DFT results

At the HSE06 level, PdCs2Te2 (010) in Immm (12.3 Å thick layer) shows a calculated minimum direct band gap of 1.053 eV.
At the HSE06 level, Ca2SrO3 (10-10) in P-3m1 (6.0 Å thick layer) shows a calculated minimum direct band gap of 1.550 eV.
At the PBEsol level, Al2Ga3P5 (010) in Imm2 (9.6 Å thick layer) shows a calculated minimum direct band gap of 1.436 eV.
According to HSE06, CdCu2SiS4 (100) in I-42m (10.8 Å thick layer) has a calculated minimum direct band gap of 2.234 eV. In the lab, bulk CdCu2SiS4 (orthorhombic, Pmn21) shows a band gap of 2.45 eV.
According to HSE06+D3, a 2D sheet of LaBrI2 in Cmcm (layer number N = 1) has a calculated minimum direct band gap of 3.581 eV.
At the rVV10 level, a 2D sheet of ScTeI in Pmmn (layer number N = 1) shows a calculated minimum direct band gap of 0.785 eV.
At the r2SCAN+SOC level, the (11-20) surface of Ba2AgAuAs2 in P-6m2 (6.8 Å film) (remark: doubtful: the gap is so narrow that the bands may be crossed or inverted) shows a calculated minimum direct band gap of 0.131 eV.
At the r2SCAN+rVV10 level, TlNaO2 (101) in I4_1/amd (8.5 Å thick layer) shows a calculated minimum direct band gap of 1.558 eV.
At the r2SCAN+rVV10 level, SnIn2SrO6 in R-3 shows a calculated minimum direct band gap of 2.937 eV.
According to rVV10, a 2D sheet of germanium monoxide in Pmn2_1 (number of layers: 2) has a calculated minimum direct band gap of 2.429 eV.
At the rev-vdW-DF2 level, a 2D sheet of ZrHf3S8 in R-3m (layer number N = 1) shows a calculated minimum direct band gap of 1.145 eV.
At the HSE06 level, the (100) surface of ZnSe in Pmmn (6.0 Å film) shows a calculated minimum direct band gap of 2.889 eV. Experiment gives bulk ZnSe (F-43m) a band gap of 2.69 eV.